{"compound": "Sc6Sb2As3Te", "space_group": "C2/m", "system": "neutral Sb vacancy, 36-atom cell, from the pure elements", "method": "r2SCAN meta-GGA", "formation energy [eV]": 3.0}
{"compound": "monoclinic SnGe₃SeTe₃", "space_group": "Cm", "system": "V_Te⁰ (next to 4 Ge and 2 Sn), 48-atom supercell, elemental reference states", "method": "LAK", "remark": "doubtful: it includes the strain energy of another functional's geometry", "formation energy [eV]": 1.6}
{"compound": "monoclinic Nb₂Ta₆CN₃", "space_group": "P2/m", "system": "V_Ta⁰ (site 1 of 3), 24-atom supercell, elemental reference states", "method": "PET-OMAD-S (machine-learned potential)", "formation energy [eV]": 4.2}
{"compound": "monoclinic HfY₂CaP₄", "space_group": "P2/m", "system": "V_Ca⁰, 32-atom supercell, elemental reference states", "method": "rev-vdW-DF2", "remark": "doubtful: it includes the strain energy of another functional's geometry", "formation energy [eV]": 5.3}
{"compound": "Mg3BN3", "space_group": "P4/mmm", "system": "neutral Mg vacancy (5-fold site), 56-atom cell, from the pure elements", "method": "PET-OMat-S (machine-learned potential)", "formation energy [eV]": 2.7}
{"compound": "Y6ScAlN8", "space_group": "R-3m", "system": "neutral Sc-on-Y antisite (site 3 of 3), 48-atom cell, from the pure elements", "method": "PET-MAD-S 1.6 (machine-learned potential)", "formation energy [eV]": -0.4}
{"compound": "monoclinic Sn₄PbSe₅", "space_group": "C2/m", "system": "Pb_Se⁰ (next to 2 Pb and 4 Sn), 30-atom supercell, elemental reference states", "method": "r2SCAN meta-GGA", "formation energy [eV]": 2.2}
{"compound": "monoclinic AlSCl", "space_group": "P2₁/m", "system": "Clᵢ⁰, 48-atom supercell, elemental reference states", "method": "r2SCAN+D3(BJ)", "formation energy [eV]": 1.5}